Simulation summary

crystal & case & functional & remark & result \\
\hline
slab model of the monoclinic HfO2 (-111) surface (P21/c, free-standing, 5 cation layers) & surface loading of 1 HF for every 44 Å² of each face & r2SCAN+rVV10 & not checked against measurements; sensitive to the arrangement of H & spacing between cation layers 1 and 2 (counted from the face with the higher vacuum level) 3.141 Å; spacing between cation layers 2 and 3 (counted from the face with the higher vacuum level) 3.146 Å; spacing between cation layers 3 and 4 (counted from the face with the higher vacuum level) 3.141 Å; spacing between cation layers 4 and 5 (counted from the face with the higher vacuum level) 3.119 Å \\
unsupported 6-cation-layer Hf0.5Zr0.5O2 (001) slab cleaved from the tetragonal P42/nmc phase & indexed on a 3.6 × 3.6 × 5.2 Å cell, Hf and Zr in alternate planes, at +1.5% biaxial strain, bare, held to its symmetry & r2SCAN+rVV10 & not checked against measurements; keeps its phase only while its symmetry is held & spacing between cation layers 1 and 2 (counted from the surface, mean of both faces) 2.619 Å; spacing between cation layers 2 and 3 (counted from the surface, mean of both faces) 2.599 Å; spacing between cation layers 3 and 4 (counted from the surface, mean of both faces) 2.590 Å \\
unsupported 6-cation-layer ZrO2 (110) slab cleaved from the tetragonal P42/nmc phase & lattice allowed to relax in the film plane, areas evaluated as cut, nothing adsorbed, axes of the 3.6 × 3.6 × 5.2 Å cell & r2SCAN+rVV10 & not checked against measurements & spacing between cation layers 1 and 2 (counted from the surface, mean of both faces) 2.627 Å; spacing between cation layers 2 and 3 (counted from the surface, mean of both faces) 2.585 Å; spacing between cation layers 3 and 4 (counted from the surface, mean of both faces) 2.573 Å \\
freestanding (11-20)-oriented α-Al2O3 (corundum structure, R-3c) film 5 cation layers thick & clean slab, indexed to a 4.8 × 4.8 × 13.0 Å bulk cell & r2SCAN+rVV10 & not checked against measurements & spacing between cation layers 1 and 2 (counted from the surface, mean of both faces) 2.359 Å; spacing between cation layers 2 and 3 (counted from the surface, mean of both faces) 2.382 Å \\